Calculated properties

At the PBE0-D3(BJ)//ωB97X-D3(BJ) level, gaseous Cu(dmae)2 (name: bis(2-dimethylaminoethoxo)copper) (remark: not checked against measurements) shows a vertical ionization energy of 6.91 eV, an adiabatic ionization energy of 6.55 eV and an adiabatic electron affinity (the anion is rearranged) of 0.78 eV.
At the PBE0-D3(BJ)//ωB97X-D3(BJ) level, gaseous W(CO)5(SMe2) (name: pentacarbonyl(dimethyl sulfide)tungsten) (remark: not checked against measurements) shows a vertical ionization energy of 7.66 eV, an adiabatic ionization energy of 7.51 eV, a vertical electron affinity of 0.41 eV, an adiabatic electron affinity (the anion is in loosely held pieces) of 0.86 eV and an anion vertical detachment energy (the anion is in loosely held pieces) of 2.59 eV.